the aqueous cleavage of the Si-Ge bond of SiH2(GeH3)-GeH3 (a cluster model of SiGe) by HF2⁻ (3 further explicit waters, etchant at 1 mol/L, an alternative to the lowest path found, associative path) was studied in PBE0-D3(BJ)/SMD//B3LYP-D4 (remark: this method missed its lab check; rough, as a constrained structure stands in for a saddle; ωB97M-V's barriers for Ge and SiGe are far above those from measured etch rates), where its Gibbs free energy barrier at 25 °C (largest rise from the reactants or any preceding minimum) equals 95.1 kJ mol⁻¹.